Simulation summary

Crystal; Symmetry; System; Functional; Remark; Surface energy [J/m²]
B27 titanium monosilicide(001) slab; -; 5.0 Å thick film; SevenNet-l3i5 (machine-learned potential); -; 2.22
LaMn2Si2(101) slab; I4/mmm; 11.3 Å thick film; SevenNet-0 (machine-learned potential); -; 1.35
CaWO4; I41/a; (001) surface, 5.8 Å film; SCAN; doubtful: it includes the strain energy of another functional's geometry; 0.59
Mn2PtNi; Pmmm; (110) surface, 4.2 Å film; DFT-LDA; doubtful; 2.46